With rSCAN, we obtain for spinel zinc ferrite in Fd-3m (remark: not the ground state) a magnetic moment of 1.43 μB/atom.
With LDA, we obtain for the (110) surface of Heusler Co2MnSi in Fm-3m (3.9 Å film) a magnetic moment of 1.04 μB/atom.